Simulation summary

## Hf2CoSi2 (C2/m, monoclinic)
DFT (r2SCAN) results
site magnetic moment (max.): 0.81 μB
spontaneous magnetization: 0.00 T
unsigned degree of spin polarisation at E_F: 0.00 %
magnetic energy difference ΔE = E_other − E_FM (lowest-energy other order): -11 meV per magnetic atom

## NdMn4Al8 (I4/mmm)
DFT (r2SCAN) results
remark: 4f moments left out
site magnetic moment (max.): 2.86 μB
spontaneous magnetization: 0.00 T
unsigned degree of spin polarisation at E_F: 0.00 %
magnetic energy difference ΔE = E_other − E_FM (lowest-energy other order): -7 meV per magnetic atom

## Mo2Cr (Cmcm, orthorhombic)
DFT (r2SCAN) results
site magnetic moment (max.): 1.24 μB
spontaneous magnetization: 0.00 T
unsigned degree of spin polarisation at E_F: 0.00 %
magnetic energy difference ΔE = E_other − E_FM (lowest-energy other order): -20 meV per magnetic atom

## TaNbS4 (Pm, monoclinic)
r²SCAN+rVV10 results
site magnetic moment (max.): 0.47 μB
spontaneous magnetization: 0.00 T
magnetic energy difference ΔE = E_other − E_FM (lowest-energy other order): -33 meV per magnetic atom